| Compound | Symmetry | System | Theory | Remark | Result |
|---|---|---|---|---|---|
| cubic BaTiO3 | - | uniaxially strained by -2% along [001] | PET-MAD-S 1.6+D3(BJ) (machine-learned potential) | - | energy relative to the unstrained cell 4.360 meV/atom; uniaxial stress, positive in tension -5.641 GPa |
| Ti3NiSi4 | Pm | +2.25% biaxial strain in the (001) plane | PET-MAD-S 1.6 (machine-learned potential) | - | volume 14.2 Å³/atom |
| CdHgZn2Te4 | R3m | - | PET-OMAD-S (machine-learned potential) | - | bulk modulus 44 GPa |
| Cs2PbSnBr6 | P4/mmm | - | DFT-PBEsol | doubtful: it includes the strain energy of another functional's geometry | energy of formation -1.37 eV/atom |
| Pt7Ge2Si2 | P3m1 | - | DFT-PBEsol | - | energy of formation -0.44 eV/atom |
| antiperovskite ZnCo3C | - | - | DFT-PBE | - | net moment 0.22 μB/atom |
| TiGeO4 | P-421m | - | DFT-PBE | - | volume 10.2 Å³/atom |
| wurtzite BeTe | - | under biaxial strain of -3.6% in the (0001) plane, other dimensions fixed | DFT-PBE | - | static permittivity 8.3 |
| zinc-blende GaBi | F-43m | -3% biaxial strain in the (110) plane | revPBE | - | density of states within about 0.2 eV of the Fermi level 0.111 states/eV per atom; energy relative to the unstrained cell 13.22 meV/atom; mean in-plane stress, positive in tension -2.136 GPa |
| Gd2Rh2CdSn3 | Cmcm | - | PBE+U | - | largest spin moment on one atom 6.920 μB |
| MnFeTe2 | - | sheet, +2% uniaxial strain in its plane, at right angles to a shortest lattice vector, other dimensions held | DFT-PBE | - | density of states within about 0.2 eV of the Fermi level 0.638 states/eV per atom; spin polarisation near the Fermi level 51.18 %; largest spin moment on one atom 2.035 μB |
| Y3C2Br | P-3m1 | (0001) biaxial strain, ε = -1.5% | PET-OMat-S (machine-learned potential) | - | energy relative to the unstrained cell 5.541 meV/atom; mean in-plane stress, positive in tension -3.085 GPa |
| Si2CO6 | C2 | +2.4% strain along [010], no Poisson relaxation | DFT-PBE | - | mean electron mass 0.77 m_e |
| α-Si3N4 | P31c | - | DFT-PBEsol | doubtful | hole mass (harmonic mean over directions) 1.371 m_e |
| WSSe | P-6m2 | -3% biaxial strain in the (0001) plane, other dimensions held | vdW-DF-cx | - | energy relative to the unstrained cell 31.60 meV/atom; mean in-plane stress, positive in tension -9.531 GPa |
| Hf2Zr4CS5 | P3m1 | - | DFT-PBEsol | - | density 7.551 g/cm³; mean distance to the nearest neighbour 2.493 Å; lattice constant a 3.506 Å; lattice constant c 18.47 Å; mean distance from the S site to its 6 nearest neighbours 2.592 Å |